DFT results

Formula, Space group, System, experimental value, Theory, Remark, Result
GeSi, R-3m, -, -, MACE-MPA-0 (machine-learned potential), -, G_VRH 47.06 GPa; modulus of elasticity (Hill average) 117.6 GPa; elastic stiffness coefficient c11 148.8 GPa; elastic stiffness coefficient c12 48.31 GPa; elastic stiffness coefficient c13 36.57 GPa; elastic stiffness coefficient c33 165.4 GPa
thallium gallium phosphide (TlGaP2), R3m, -, -, PBEsol, without LO-TO splitting, highest Γ-point phonon frequency 344 cm⁻¹
BGa4InN6, Cm, -, -, PBEsol, -, electron effective mass m* 0.19 m_0
SnGeSi2O8, P2/m, -, -, r2SCAN, doubtful: it includes the strain energy of another functional's geometry, formation energy -2.3 eV atom⁻¹
quartz (silica), P3221, -, "band gap = 9.0 eV (quartz, approximate)", r2SCAN+D3(BJ), -, computed band-gap energy 6.5 eV
intermetallic Re2AuGa, P4/mmm, -, -, PET-OMat-S (machine-learned potential), without LO-TO splitting, highest Γ-point phonon frequency 232 cm⁻¹
lithium tantalum niobium oxide (Li2TaNbO6), Pmm2, -, -, PBE, doubtful, electron effective mass m* 0.51 m_0
Al4As3Sb, Pmm2, -2.4% biaxial strain in the (100) plane, -, PBE, doubtful, static k value 12